At the transition-state theory on optB88-vdW//r2SCAN+rVV10 level, the reaction O-H* + MoCp2H2 → O-MoH(C5H5)2* + H2 (MoCp2H2 = bis(cyclopentadienyl)dihydridomolybdenum) on a-HfO<sub>2</sub> with a surface OH coverage of 6.7 per nm² (10 Pa gas pressure, 1.19 nm² cell) (remark: r2SCAN+rVV10 missed its lab check on sticking probabilities; one patch of a glass that a learned potential made; with estimated vibrations) shows a log10 of the net rate per site in s⁻¹ at 150 °C, ignoring competing reactions of -9.7, a log10 of the net rate per site in s⁻¹ at 250 °C, ignoring competing reactions of -6.0, a log10 of the net rate per site in s⁻¹ at 350 °C, ignoring competing reactions of -4.9 and a log10 of the net rate per site in s⁻¹ at 450 °C, ignoring competing reactions of -4.2.